Computed values

- Ni9RhPt2 (P4/mmm): r2SCAN net moment 0.77 μB per atom
- CuNi<sub>3</sub>Zr<sub>4</sub> (Pmm2): r2SCAN net moment 0.05 μB per atom
- Pt<sub>3</sub>MnZr<sub>2</sub>Si<sub>4</sub> (P-4m2): r2SCAN net moment 0.00 μB per atom
- MnC6O2N6H8 (C2/m): r²SCAN+rVV10 net moment 0.00 μB per atom